DFT results

Formula	Case	Functional	Remark	Result
gas-phase reaction Al(Me-amd)(CH3)2 → Al(CH3NC(CH2)NCH3)(CH3) + CH4	Me-amd: N,N'-dimethylacetamidinate	PBE0-D3(BJ)	the same calculation in ωB97M-V missed its lab check on main-group barriers	transition-state entropy relative to reactants at 298 K and 1 bar, one step -38 J/(mol K)
anatase TiO₂ (I41/amd) with a 3.12% W fraction on the Ti sublattice (9.1×10²⁰ cm⁻³)	periodic array of neutral dopants, at the undoped r2SCAN lattice	r²SCAN	the same calculation in HSE06 missed its lab check	spin-orbit correction to the optical effective mass m*_opt in a rigid-band model of the pristine host at equal electron density 0.0 %
gas-phase dissociation Sc(OH)(OEt)2 → Sc(OEt)2 + OH	-	PBE0-D3(BJ)//ωB97X-D3(BJ)	not checked against measurements	BDE(0 K) 5.21 eV
Si-terminated NbSi₂(101̄2) with subsurface interstitial P	1.0 P atoms/nm², most stable site 2.15 to 4.3 Å deep	rev-vdW-DF2	metastable, as a structure with a displaced host atom lies over 1 eV lower	P height above the topmost atoms of the clean surface -4.46 Å; r(P–nearest Si) 2.21 Å; r(P–nearest Nb) 2.62 Å; Bader effective charge of P -1.85 e